Relaxed structures from a DFT study of the reaction O-H* + B(OiPr)3 → O-B(OiPr)2* + iPrOH (first ligand exchange) on hydroxylated α-Al2O3(0001), with 15.3 bridging OH per nm²

They can include metastable forms, forms that only their symmetry keeps from distorting, and reference structures, such as a clean host or a free molecule. Many lattices were held, and may come from another functional. Learned potentials proposed many of the starting structures, and made any amorphous part.

A slab (49 Al, 1 B, 6 C, 34 H and 86 O atoms), relaxed in r2SCAN+rVV10 with the first 35 atoms held:
176
Lattice="12.5758 0 0 -6.2879 10.891 0 0 0 25" pbc="T T F"
Al 0.001 0 6
Al 8.085 1.556 6
Al 3.594 3.112 6
Al -0.897 4.668 6
Al 7.187 6.224 6
Al 2.696 7.78 6
Al -1.796 9.335 6
O 11.002 0.59 6.137
O 1.299 1.069 6.137
O 3.871 1.453 6.137
O 6.511 2.146 6.137
O 9.383 2.625 6.137
O -0.621 3.009 6.137
O 2.019 3.702 6.137
O 4.892 4.181 6.137
O 7.464 4.565 6.137
O -2.472 5.258 6.137
O 0.401 5.737 6.137
O 2.972 6.121 6.137
O 5.612 6.814 6.137
O -4.091 7.293 6.137
O -1.519 7.677 6.137
O 1.121 8.369 6.137
O 3.994 8.848 6.137
O 6.565 9.233 6.137
O -3.37 9.925 6.137
O -0.498 10.404 6.137
O 2.074 10.789 6.137
Al 5.391 1.038 7.002
Al 0.899 2.594 7.002
Al 8.984 4.149 7.002
Al 4.492 5.705 7.002
Al 0.001 7.261 7.002
Al -4.491 8.817 7.002
Al 3.594 10.373 7.002
Al 2.696 0.518 7.279
Al 10.78 2.074 7.279
Al 6.29 3.631 7.276
Al 1.798 5.187 7.278
Al -2.694 6.743 7.277
Al 5.389 8.299 7.279
Al 0.9 9.854 7.277
O 4.278 0.067 8.278
O 6.789 0.56 8.276
O 9.6 0.932 8.277
O -0.214 1.622 8.28
O 2.296 2.119 8.283
O 5.11 2.488 8.276
O 7.869 3.177 8.278
O 10.381 3.671 8.275
O 0.619 4.042 8.282
O 3.375 4.73 8.276
O 5.887 5.224 8.276
O 8.698 5.599 8.275
O -1.116 6.29 8.275
O 1.399 6.781 8.275
O 4.206 7.151 8.278
O 6.971 7.847 8.276
O -3.092 8.34 8.275
O -0.282 8.711 8.274
O 2.48 9.402 8.275
O 4.992 9.894 8.276
O -4.773 10.269 8.278
Al 3.601 3.112 9.141
Al -0.9 4.667 9.145
Al 7.185 6.223 9.145
Al -1.793 9.334 9.147
Al 8.089 1.553 9.152
Al 2.694 7.78 9.153
Al -6.287 10.89 9.155
Al 5.395 1.036 9.605
Al 0.895 2.595 9.613
Al 8.976 4.149 9.605
Al 4.488 5.707 9.607
Al 0.002 7.263 9.602
Al -4.494 8.82 9.605
Al 3.592 10.369 9.609
O 3.865 1.673 10.447
O 0.198 5.625 10.446
O 8.364 0.122 10.459
O 11.187 0.476 10.466
O 1.111 0.967 10.467
O 6.696 2.035 10.463
O 9.195 2.521 10.462
O -0.626 3.231 10.462
O 2.205 3.598 10.499
O 4.691 4.078 10.464
O 7.46 4.791 10.459
O -2.293 5.145 10.461
O 2.966 6.313 10.465
O 5.803 6.704 10.456
O 8.308 7.187 10.452
O -1.514 7.903 10.458
O 1.313 8.253 10.454
O 3.805 8.735 10.453
O 6.566 9.46 10.459
O -3.181 9.812 10.462
O -0.678 10.298 10.462
Al 2.693 0.51 11.375
Al 10.777 2.068 11.383
Al 6.288 3.636 11.39
Al 1.759 5.19 11.376
Al -2.688 6.746 11.376
Al 5.392 8.3 11.396
Al 0.918 9.84 11.381
Al 12.55 0.011 11.731
Al 8.058 1.583 11.721
Al 3.59 3.108 11.696
Al -0.938 4.683 11.711
Al 7.187 6.253 11.707
Al 2.705 7.772 11.725
Al -1.808 9.357 11.712
O 5.128 2.651 12.539
O 1.532 6.66 12.541
O 6.956 0.43 12.615
H 4.834 0.606 12.637
O 9.6 1.105 12.565
O -0.426 1.539 12.63
O 2.47 1.984 12.618
O 7.654 3.109 12.623
O -2.051 3.55 12.608
O 0.594 4.226 12.579
O 6.013 5.154 12.567
O 8.717 5.768 12.558
O -1.317 6.214 12.616
H 4.525 6.431 12.611
H -0.557 6.824 12.616
O 4.243 7.36 12.591
O 6.79 7.773 12.605
O -2.931 8.225 12.602
H 7.539 8.394 12.626
O -0.272 8.884 12.575
O 2.286 9.3 12.618
O 5.121 9.774 12.586
H 3.054 9.899 12.645
O -4.762 10.434 12.559
O -2.208 10.879 12.623
H 0.325 2.157 12.656
H 8.405 3.728 12.651
O 3.169 4.585 12.734
H 7.395 0.137 13.419
H 2.923 1.636 13.393
H 5.191 3.002 13.434
H -1.63 3.26 13.423
H -2.519 7.926 13.418
H 5.393 9.4 13.429
H 9.77 1.377 13.467
H 0.708 4.56 13.474
H 6.25 4.906 13.465
H 8.867 6.043 13.463
H 1.735 6.408 13.451
H -0.136 9.225 13.46
H -4.606 10.681 13.471
B 3.249 4.651 14.072
O 4.325 4.068 14.725
O 2.223 5.287 14.767
H 2.837 7.927 14.939
H 4.026 1.473 15.281
H 5.718 1.958 15.434
H 4.241 6.959 15.37
H 0.502 7.099 15.522
C 3.253 7.274 15.713
C 4.731 2.032 15.902
C 4.325 3.49 16.041
C 2.345 6.086 15.966
C 0.935 6.503 16.332
H 3.309 3.544 16.454
H 6.3 4.202 16.48
H 0.299 5.629 16.492
H 3.371 7.851 16.636
H 2.758 5.463 16.768
H 4.774 1.554 16.884
C 5.297 4.262 16.913
H 5.02 5.315 16.986
H 0.939 7.106 17.244
H 5.331 3.837 17.92

A slab (49 Al, 1 B, 6 C, 34 H and 86 O atoms), relaxed in r2SCAN+rVV10 with the first 35 atoms held:
176
Lattice="12.5758 0 0 -6.2879 10.891 0 0 0 25" pbc="T T F"
Al 0.001 0 6
Al 8.085 1.556 6
Al 3.594 3.112 6
Al -0.897 4.668 6
Al 7.187 6.224 6
Al 2.696 7.78 6
Al -1.796 9.335 6
O 11.002 0.59 6.137
O 1.299 1.069 6.137
O 3.871 1.453 6.137
O 6.511 2.146 6.137
O 9.383 2.625 6.137
O -0.621 3.009 6.137
O 2.019 3.702 6.137
O 4.892 4.181 6.137
O 7.464 4.565 6.137
O -2.472 5.258 6.137
O 0.401 5.737 6.137
O 2.972 6.121 6.137
O 5.612 6.814 6.137
O -4.091 7.293 6.137
O -1.519 7.677 6.137
O 1.121 8.369 6.137
O 3.994 8.848 6.137
O 6.565 9.233 6.137
O -3.37 9.925 6.137
O -0.498 10.404 6.137
O 2.074 10.788 6.137
Al 5.39 1.038 7.002
Al 0.899 2.594 7.002
Al 8.984 4.149 7.002
Al 4.492 5.705 7.002
Al 0.001 7.261 7.002
Al -4.49 8.817 7.002
Al 3.594 10.373 7.002
Al 2.696 0.519 7.279
Al 10.779 2.075 7.279
Al 6.29 3.631 7.279
Al 1.797 5.187 7.278
Al -2.695 6.742 7.278
Al 5.391 8.298 7.279
Al 0.899 9.855 7.278
O 4.277 0.067 8.278
O 6.789 0.559 8.276
O 9.6 0.931 8.277
O -0.215 1.622 8.28
O 2.295 2.12 8.282
O 5.108 2.488 8.276
O 7.869 3.178 8.277
O 10.381 3.671 8.274
O 0.618 4.042 8.281
O 3.374 4.733 8.279
O 5.886 5.225 8.277
O 8.698 5.599 8.276
O -1.115 6.291 8.275
O 1.399 6.78 8.277
O 4.204 7.153 8.278
O 6.972 7.846 8.278
O -3.092 8.339 8.276
O -0.282 8.711 8.275
O 2.482 9.402 8.276
O 4.992 9.893 8.278
O -4.772 10.269 8.277
Al 0.004 -0.001 9.149
Al 3.6 3.112 9.143
Al -0.9 4.667 9.145
Al 2.694 7.779 9.148
Al -1.793 9.335 9.148
Al 8.086 1.555 9.152
Al 7.186 6.221 9.153
Al 5.395 1.038 9.608
Al 0.896 2.597 9.611
Al 8.974 4.149 9.608
Al 4.489 5.704 9.607
Al -0.002 7.263 9.603
Al -4.491 8.814 9.605
Al 3.592 10.372 9.607
O 3.862 1.67 10.447
O 0.201 5.626 10.447
O 1.314 8.26 10.448
O 8.364 0.119 10.459
O 11.188 0.474 10.467
O 1.113 0.967 10.466
O 6.696 2.035 10.462
O 9.2 2.517 10.456
O -0.625 3.231 10.461
O 2.203 3.597 10.496
O 4.685 4.077 10.467
O 7.46 4.787 10.459
O -2.292 5.145 10.461
O 2.974 6.325 10.476
O 5.796 6.712 10.451
O 8.299 7.186 10.461
O -1.518 7.9 10.46
O 3.811 8.736 10.463
O 6.569 9.461 10.458
O -3.184 9.809 10.463
O -0.681 10.296 10.46
Al 2.696 0.506 11.38
Al 10.776 2.07 11.382
Al 6.285 3.636 11.42
Al 1.765 5.189 11.382
Al -2.696 6.742 11.384
Al 5.403 8.298 11.373
Al 0.909 9.846 11.381
Al 12.555 0.021 11.717
Al 8.06 1.583 11.716
Al 3.588 3.098 11.696
Al -0.939 4.684 11.709
Al 7.174 6.228 11.723
Al 2.687 7.782 11.712
Al -1.811 9.353 11.715
O 5.119 2.647 12.547
O 1.522 6.671 12.533
O 6.949 0.432 12.602
H 4.826 0.606 12.645
O 9.603 1.095 12.562
O -0.424 1.541 12.629
O 2.468 1.978 12.623
O 7.663 3.099 12.613
O -2.048 3.548 12.609
O 0.591 4.226 12.578
O 6.043 5.117 12.596
H 5.162 5.523 12.591
O 8.716 5.76 12.552
O -1.319 6.212 12.621
H -0.562 6.827 12.612
O 4.232 7.311 12.58
O 6.771 7.762 12.615
O -2.941 8.223 12.602
H 7.532 8.371 12.637
O -0.273 8.878 12.567
O 2.282 9.301 12.626
O 5.152 9.769 12.61
H 3.03 9.925 12.648
O -4.769 10.432 12.565
O -2.211 10.874 12.62
H 0.328 2.159 12.655
H 8.397 3.735 12.66
O 3.158 4.58 12.722
H 7.353 0.159 13.43
H 2.931 1.661 13.406
H 5.197 3.02 13.435
H -1.621 3.256 13.419
H -2.548 7.927 13.427
H 5.585 9.473 13.416
H 9.76 1.384 13.462
H 0.72 4.592 13.458
H 8.843 5.974 13.476
H 1.702 6.466 13.459
H 4.351 7.674 13.46
H -0.122 9.182 13.463
H -4.607 10.722 13.463
B 3.195 4.623 14.065
O 2.2 5.35 14.716
O 4.166 3.928 14.753
H 5.852 6.019 14.886
H 6.751 3.662 15.036
H -0.168 6.003 15.568
H 0.49 3.527 15.682
C 5.26 5.847 15.791
H 4.362 6.471 15.751
C 6.158 3.506 15.944
C 4.914 4.372 15.9
H 5.886 2.449 16.001
H 1.012 7.236 16.045
C 1.77 5.216 16.08
H 2.131 3.082 16.185
C 1.317 3.793 16.349
C 0.652 6.226 16.259
H 2.606 5.474 16.743
H 5.844 6.157 16.663
H 6.766 3.756 16.818
H 4.307 4.188 16.8
H 0.268 6.2 17.281
H 0.972 3.694 17.381

A slab (49 Al, 1 B, 6 C, 34 H and 86 O atoms), relaxed in r2SCAN+rVV10 with the first 35 atoms held:
176
Lattice="12.5758 0 0 -6.2879 10.891 0 0 0 25" pbc="T T F"
Al 0.001 0 6
Al 8.085 1.556 6
Al 3.594 3.112 6
Al -0.897 4.668 6
Al 7.187 6.224 6
Al 2.696 7.78 6
Al -1.796 9.335 6
O 11.002 0.59 6.137
O 1.299 1.069 6.137
O 3.871 1.453 6.137
O 6.511 2.146 6.137
O 9.383 2.625 6.137
O -0.621 3.009 6.137
O 2.019 3.702 6.137
O 4.892 4.181 6.137
O 7.464 4.565 6.137
O -2.472 5.258 6.137
O 0.401 5.737 6.137
O 2.972 6.121 6.137
O 5.612 6.814 6.137
O -4.091 7.293 6.137
O -1.519 7.677 6.137
O 1.121 8.369 6.137
O 3.994 8.848 6.137
O 6.565 9.233 6.137
O -3.37 9.925 6.137
O -0.498 10.404 6.137
O 2.074 10.788 6.137
Al 5.39 1.038 7.002
Al 0.899 2.594 7.002
Al 8.984 4.149 7.002
Al 4.492 5.705 7.002
Al 0.001 7.261 7.002
Al -4.49 8.817 7.002
Al 3.594 10.373 7.002
Al 2.696 0.519 7.278
Al 10.78 2.075 7.278
Al 6.289 3.632 7.278
Al 1.798 5.188 7.28
Al -2.694 6.742 7.278
Al 5.39 8.298 7.28
Al 0.899 9.854 7.277
O 4.277 0.066 8.279
O 6.788 0.56 8.276
O 9.6 0.932 8.276
O -0.214 1.622 8.278
O 2.297 2.115 8.276
O 5.108 2.487 8.276
O 7.869 3.178 8.278
O 10.381 3.671 8.273
O 0.617 4.045 8.278
O 3.376 4.735 8.283
O 5.888 5.225 8.274
O 8.699 5.6 8.276
O -1.112 6.29 8.28
O 1.398 6.784 8.278
O 4.204 7.152 8.282
O 6.971 7.847 8.277
O -3.092 8.338 8.275
O -0.28 8.711 8.279
O 2.476 9.402 8.279
O 4.991 9.895 8.275
O -4.772 10.267 8.277
Al 8.088 1.556 9.147
Al 3.595 3.11 9.149
Al -0.896 4.665 9.147
Al 7.184 6.222 9.147
Al -1.794 9.333 9.147
Al 2.693 7.781 9.153
Al -6.285 10.89 9.15
Al 5.392 1.038 9.605
Al 0.897 2.594 9.607
Al 8.98 4.152 9.605
Al 4.482 5.707 9.614
Al 0 7.26 9.608
Al -4.493 8.818 9.605
Al 3.593 10.374 9.605
O -0.625 3.234 10.45
O 3.807 8.742 10.448
O 8.361 0.126 10.456
O 11.187 0.479 10.466
O 1.113 0.964 10.461
O 3.874 1.674 10.458
O 6.697 2.035 10.462
O 9.197 2.522 10.46
O 2.206 3.581 10.467
O 4.707 4.074 10.461
O 7.462 4.789 10.458
O -2.286 5.147 10.458
O 0.221 5.641 10.471
O 2.948 6.338 10.48
O 5.801 6.701 10.454
O 8.299 7.187 10.456
O -1.519 7.902 10.46
O 1.303 8.25 10.479
O 6.566 9.46 10.457
O -3.183 9.812 10.462
O -0.68 10.298 10.462
Al 2.698 0.515 11.379
Al 10.783 2.077 11.38
Al 6.293 3.631 11.382
Al 1.795 5.162 11.406
Al -2.699 6.739 11.377
Al 5.399 8.302 11.383
Al 0.906 9.853 11.379
Al 12.557 0.025 11.72
Al 8.065 1.58 11.712
Al 3.58 3.123 11.714
Al -0.918 4.691 11.709
Al 7.161 6.247 11.713
Al 2.694 7.799 11.72
Al -1.815 9.351 11.71
O 4.252 7.328 12.509
O 6.939 0.443 12.603
H 4.83 0.599 12.637
O 9.604 1.104 12.566
O -0.419 1.55 12.622
O 2.461 1.989 12.607
H 0.329 2.175 12.647
O 5.121 2.651 12.562
O 7.664 3.098 12.624
O -2.042 3.557 12.602
H 8.417 3.716 12.643
O 0.614 4.228 12.553
O 3.183 4.641 12.621
O 6.04 5.11 12.602
H 3.932 5.265 12.63
O 8.701 5.766 12.558
O -1.335 6.211 12.616
H -0.61 6.857 12.645
O 6.779 7.773 12.616
O -2.942 8.222 12.602
H 7.54 8.38 12.631
O -0.275 8.876 12.58
O 2.283 9.337 12.596
O 5.146 9.785 12.603
H 3.042 9.947 12.618
O -4.764 10.437 12.561
O -2.211 10.872 12.623
O 1.638 6.679 12.742
H 7.355 0.17 13.425
H 2.879 1.675 13.414
H -1.622 3.279 13.421
H 6.437 4.835 13.433
H -2.542 7.931 13.426
H 5.53 9.457 13.421
H 9.767 1.392 13.464
H 5.286 2.929 13.463
H 0.698 4.59 13.45
H 8.865 6.042 13.46
H 4.288 7.488 13.456
H -0.166 9.228 13.465
H -4.607 10.697 13.469
B 1.809 6.553 14.076
O 2.774 7.295 14.74
O 0.994 5.673 14.772
H 2.256 3.39 14.85
H 1.418 9.57 14.963
H 3.88 9.617 15.264
H 0.588 3.106 15.364
C 1.549 3.53 15.672
H 0.424 8.268 15.665
C 1.306 8.898 15.819
C 2.567 8.057 15.931
C 1.408 5.009 15.981
H 4.703 8.295 16.12
C 3.805 8.918 16.103
H 2.387 5.401 16.279
H 1.9 2.987 16.554
H -0.606 4.942 16.719
H 1.153 9.488 16.726
H 2.476 7.378 16.792
H 3.759 9.487 17.035
C 0.376 5.288 17.055
H 0.306 6.357 17.27
H 0.631 4.764 17.98

A slab (49 Al, 1 B, 9 C, 42 H and 87 O atoms), relaxed in r2SCAN+rVV10 with the first 35 atoms held:
188
Lattice="12.5758 0 0 -6.2879 10.891 0 0 0 25" pbc="T T F"
Al 0.001 0 6
Al 8.085 1.556 6
Al 3.594 3.112 6
Al -0.897 4.668 6
Al 7.187 6.224 6
Al 2.696 7.78 6
Al -1.796 9.335 6
O 11.002 0.59 6.137
O 1.299 1.069 6.137
O 3.871 1.453 6.137
O 6.511 2.146 6.137
O 9.383 2.625 6.137
O -0.621 3.009 6.137
O 2.019 3.702 6.137
O 4.892 4.181 6.137
O 7.464 4.565 6.137
O -2.472 5.258 6.137
O 0.401 5.737 6.137
O 2.972 6.121 6.137
O 5.612 6.814 6.137
O -4.091 7.293 6.137
O -1.519 7.677 6.137
O 1.121 8.369 6.137
O 3.994 8.848 6.137
O 6.565 9.233 6.137
O -3.37 9.925 6.137
O -0.498 10.404 6.137
O 2.074 10.789 6.137
Al 5.391 1.038 7.002
Al 0.899 2.594 7.002
Al 8.984 4.149 7.002
Al 4.492 5.705 7.002
Al 0.001 7.261 7.002
Al -4.491 8.817 7.002
Al 3.594 10.373 7.002
Al 2.695 0.518 7.28
Al 10.78 2.074 7.28
Al 6.291 3.631 7.278
Al 1.797 5.187 7.276
Al -2.695 6.743 7.277
Al 5.391 8.299 7.28
Al 0.9 9.855 7.277
O 4.278 0.067 8.277
O 6.789 0.558 8.276
O 9.6 0.93 8.277
O -0.213 1.622 8.278
O 2.296 2.121 8.282
O 5.112 2.49 8.278
O 7.87 3.176 8.279
O 10.378 3.67 8.274
O 0.619 4.045 8.285
O 3.38 4.731 8.274
O 5.888 5.223 8.279
O 8.698 5.598 8.277
O -1.119 6.291 8.274
O 1.396 6.782 8.273
O 4.207 7.152 8.275
O 6.972 7.846 8.276
O -3.094 8.339 8.275
O -0.285 8.712 8.276
O 2.479 9.401 8.276
O 4.992 9.893 8.278
O -4.773 10.268 8.278
Al 3.601 3.113 9.139
Al -0.908 4.666 9.149
Al 7.188 6.223 9.15
Al 2.695 7.778 9.145
Al 0.003 0 9.153
Al 8.09 1.552 9.152
Al -1.799 9.335 9.15
Al 5.396 1.032 9.605
Al 0.898 2.598 9.612
Al 8.976 4.148 9.61
Al 4.497 5.708 9.604
Al -0.012 7.274 9.596
Al -4.495 8.815 9.609
Al 3.595 10.367 9.61
O 3.866 1.671 10.44
O -0.628 3.231 10.45
O 0.185 5.639 10.438
O 2.966 6.312 10.449
O 8.365 0.117 10.461
O 11.19 0.474 10.467
O 1.114 0.966 10.462
O 6.7 2.029 10.463
O 9.199 2.517 10.463
O 2.23 3.614 10.487
O 4.693 4.084 10.486
O 7.458 4.784 10.462
O -2.293 5.139 10.47
O 5.806 6.705 10.451
O 8.302 7.184 10.461
O -1.523 7.902 10.458
O 1.309 8.249 10.457
O 3.808 8.729 10.456
O 6.567 9.458 10.463
O -3.183 9.81 10.461
O -0.68 10.295 10.462
Al 1.731 5.212 11.319
Al 2.697 0.508 11.381
Al 10.783 2.07 11.382
Al 6.298 3.615 11.4
Al -2.693 6.737 11.387
Al 5.398 8.296 11.4
Al 0.908 9.846 11.386
Al 12.558 0.016 11.727
Al 8.067 1.573 11.723
Al 3.604 3.083 11.695
Al -0.918 4.681 11.731
Al 7.166 6.239 11.712
Al 2.687 7.788 11.712
Al -1.812 9.354 11.718
O 5.132 2.627 12.545
O 0.654 4.23 12.501
O 4.232 7.335 12.514
O 6.953 0.431 12.609
O 9.611 1.103 12.568
O -0.41 1.549 12.622
O 2.444 2.009 12.565
H 0.349 2.161 12.599
O 7.669 3.1 12.625
O -2.029 3.547 12.618
H 8.417 3.722 12.646
O 6.003 5.118 12.566
O 8.701 5.761 12.565
O -1.321 6.208 12.621
O 1.592 6.624 12.56
O 6.773 7.758 12.625
O -2.938 8.221 12.607
H 7.533 8.366 12.648
O -0.273 8.871 12.566
O 2.272 9.304 12.623
O 5.141 9.783 12.601
O -4.759 10.437 12.56
O -2.219 10.877 12.617
H 4.811 0.618 12.653
H 4.136 5.177 12.661
H -0.565 6.82 12.651
H 3.039 9.904 12.656
O 3.344 4.609 12.856
H 7.357 0.145 13.432
H 2.756 1.768 13.441
H -1.617 3.254 13.436
H 0.939 4.198 13.433
H 1.964 6.397 13.424
H -2.536 7.929 13.431
H 5.476 9.458 13.441
H 9.762 1.384 13.472
H 5.155 2.927 13.469
H 6.27 4.854 13.451
H 8.852 6.021 13.475
H 4.313 7.215 13.465
H -0.12 9.155 13.469
H -4.559 10.649 13.473
B 3.261 4.606 14.432
O 1.983 4.012 14.766
O 3.327 6.024 14.784
H 1.185 1.438 14.932
O 4.404 3.823 14.879
H 1.516 8.015 14.939
H 7.059 4.387 15.175
H 0.686 6.464 15.181
H 2.933 1.519 15.334
H 6.079 5.883 15.267
C 1.369 7.185 15.64
C 1.921 1.753 15.681
H -0.363 3.298 15.688
C 6.35 4.96 15.787
C 1.769 3.245 15.947
H 3.837 8.372 15.851
H 6.1 2.207 16.011
C 2.712 6.546 15.966
C 5.117 4.115 16.078
C 0.373 3.563 16.454
H 1.746 1.182 16.598
H 0.902 7.573 16.551
C 3.664 7.564 16.57
C 5.501 2.791 16.718
H 2.506 3.537 16.709
H 0.268 4.628 16.674
H 6.862 5.229 16.717
H 2.549 5.73 16.685
H 4.467 4.674 16.765
H 4.626 7.109 16.815
H 4.614 2.209 16.978
H 0.145 2.992 17.358
H 3.242 8.002 17.479
H 6.092 2.95 17.624

A slab (49 Al, 1 B, 9 C, 42 H and 87 O atoms), relaxed in r2SCAN+rVV10 with the first 35 atoms held:
188
Lattice="12.5758 0 0 -6.2879 10.891 0 0 0 25" pbc="T T F"
Al 0.001 0 6
Al 8.085 1.556 6
Al 3.594 3.112 6
Al -0.897 4.668 6
Al 7.187 6.224 6
Al 2.696 7.78 6
Al -1.796 9.335 6
O 11.002 0.59 6.137
O 1.299 1.069 6.137
O 3.871 1.453 6.137
O 6.511 2.146 6.137
O 9.383 2.625 6.137
O -0.621 3.009 6.137
O 2.019 3.702 6.137
O 4.892 4.181 6.137
O 7.464 4.565 6.137
O -2.472 5.258 6.137
O 0.401 5.737 6.137
O 2.972 6.121 6.137
O 5.612 6.814 6.137
O -4.091 7.293 6.137
O -1.519 7.677 6.137
O 1.121 8.369 6.137
O 3.994 8.848 6.137
O 6.565 9.233 6.137
O -3.37 9.925 6.137
O -0.498 10.404 6.137
O 2.074 10.789 6.137
Al 5.391 1.038 7.002
Al 0.899 2.594 7.002
Al 8.984 4.149 7.002
Al 4.492 5.705 7.002
Al 0.001 7.261 7.002
Al -4.491 8.817 7.002
Al 3.594 10.373 7.002
Al 2.697 0.521 7.28
Al 10.78 2.076 7.281
Al 6.288 3.629 7.279
Al 1.796 5.183 7.278
Al -2.693 6.742 7.278
Al 5.391 8.3 7.276
Al 0.897 9.856 7.278
O 4.279 0.065 8.276
O 6.791 0.558 8.276
O 9.599 0.929 8.28
O -0.218 1.623 8.275
O 2.293 2.119 8.28
O 5.108 2.489 8.276
O 7.866 3.18 8.28
O 10.376 3.673 8.275
O 0.615 4.043 8.28
O 3.377 4.732 8.275
O 5.886 5.23 8.277
O 8.697 5.601 8.275
O -1.116 6.289 8.278
O 1.397 6.777 8.273
O 4.205 7.154 8.275
O 6.97 7.847 8.278
O -3.091 8.34 8.276
O -0.28 8.709 8.274
O 2.485 9.399 8.28
O 4.992 9.891 8.283
O -4.771 10.269 8.274
Al 0.007 0.01 9.148
Al 7.187 6.223 9.143
Al 2.69 7.769 9.129
Al 8.085 1.554 9.153
Al 3.596 3.108 9.159
Al -0.901 4.663 9.157
Al -1.786 9.336 9.15
Al 5.385 1.04 9.61
Al 0.897 2.606 9.617
Al 8.974 4.151 9.609
Al 4.48 5.696 9.594
Al -0.007 7.25 9.607
Al -4.475 8.823 9.597
Al 3.592 10.37 9.609
O 3.863 1.677 10.446
O -0.64 3.225 10.449
O 1.31 8.262 10.441
O 6.583 9.472 10.444
O 8.367 0.115 10.466
O 11.184 0.469 10.472
O 1.105 0.968 10.461
O 6.694 2.031 10.465
O 9.189 2.519 10.461
O 2.213 3.606 10.483
O 4.686 4.082 10.46
O 7.449 4.796 10.459
O -2.298 5.146 10.466
O 0.202 5.623 10.461
O 2.966 6.32 10.468
O 5.781 6.72 10.461
O 8.3 7.189 10.456
O -1.516 7.905 10.458
O 3.819 8.718 10.477
O -3.178 9.816 10.46
O -0.676 10.3 10.462
Al 5.444 8.338 11.329
Al 2.699 0.523 11.381
Al 10.772 2.074 11.382
Al 6.265 3.624 11.397
Al 1.769 5.158 11.44
Al -2.685 6.747 11.386
Al 0.909 9.851 11.389
Al 12.553 0.03 11.727
Al 8.056 1.589 11.724
Al 3.571 3.148 11.739
Al -0.931 4.686 11.73
Al 7.191 6.241 11.705
Al 2.649 7.767 11.662
Al -1.811 9.365 11.717
H 4.567 6.28 12.393
O 5.112 2.654 12.547
O 0.586 4.206 12.545
O 5.965 5.17 12.513
O 1.525 6.666 12.548
O 6.968 0.424 12.616
O 9.598 1.106 12.572
O -0.431 1.544 12.628
O 2.427 1.988 12.563
H 0.32 2.168 12.618
O 7.644 3.119 12.617
O 10.516 3.55 12.607
H 8.391 3.742 12.647
O 8.707 5.769 12.565
O -1.332 6.217 12.622
H -0.561 6.811 12.645
O 4.226 7.197 12.607
O 6.763 7.765 12.596
O -2.94 8.23 12.601
H 7.516 8.383 12.642
O -0.269 8.886 12.568
O 2.313 9.266 12.622
O 5.132 9.739 12.582
H 3.066 9.886 12.639
O -4.774 10.427 12.56
O -2.222 10.881 12.621
H 4.791 0.64 12.66
O 3.159 4.61 12.775
H 7.378 0.158 13.443
H 2.739 1.764 13.443
H -1.642 3.276 13.429
H 6.023 4.931 13.441
H 1.82 6.467 13.445
H -2.539 7.935 13.424
H 5.495 9.409 13.409
H 9.749 1.422 13.464
H 5.113 2.993 13.462
H 0.886 4.202 13.477
H 8.864 6.011 13.478
H -0.136 9.184 13.469
H -4.578 10.671 13.466
H 3.934 6.992 13.601
B 3.198 4.68 14.222
O 3.33 6.178 14.625
O 4.368 3.94 14.732
O 1.921 4.215 14.796
H 1.547 8.204 14.879
H 1.082 1.672 14.987
H 7.02 4.408 15.097
H 6.111 5.945 15.193
H 0.722 6.665 15.223
H 2.838 1.693 15.339
C 1.448 7.388 15.604
H 3.942 8.55 15.628
C 1.846 1.962 15.716
C 6.323 5 15.705
C 2.805 6.737 15.837
H 5.962 2.263 15.922
H -0.383 3.601 15.859
C 1.76 3.46 15.985
C 5.046 4.205 15.955
C 3.809 7.747 16.362
H 4.78 7.283 16.547
H 1.064 7.797 16.544
H 1.68 1.396 16.638
C 5.371 2.874 16.613
C 0.41 3.827 16.58
H 4.399 4.791 16.622
H 2.682 5.925 16.565
H 2.548 3.726 16.706
H 6.823 5.233 16.65
H 0.362 4.894 16.809
H 4.462 2.323 16.864
H 3.455 8.199 17.293
H 5.952 3.02 17.528
H 0.214 3.261 17.495
